Computed values

formula & case & theory & WF [eV] \\
\hline
MAX-phase Ti$_{2}$GaC & (11$\bar{2}$0) surface plane, 4.6-Å-thick slab & HSE06 & 3.64 \\